| formula | space group | case | functional | result | observed |
|---|---|---|---|---|---|
| RbAg<sub>2</sub>PS<sub>4</sub> | I-42m | using the Na<sub>2</sub>RbPS<sub>4</sub> cell parameters | r2SCAN | computed minimum direct band gap 2.284 eV | - |
| L12 ZrRh3 | Pm-3m | - | PET-OMAD-S (machine-learned potential) | longitudinal wave velocity of the polycrystalline aggregate 5.600 km/s; polycrystalline transverse sound velocity 3.047 km/s; Θ<sub>D</sub> (elastic) 411.9 K | Debye temperature = 436 K (calorimetric) |
| La2FeCoO6 | R-3 | - | r2SCAN | E<sub>form</sub> -2.69 eV per atom | - |
| Sn<sub>3</sub>TaS<sub>5</sub>Se<sub>3</sub> | Pm | - | r2SCAN+rVV10 | density of states within about 0.4 eV of the Fermi energy 0.159 states/eV per atom; G<sub>VRH</sub> 20.76 GPa; E<sub>VRH</sub> 51.52 GPa; ν (Hill average) 0.241 | - |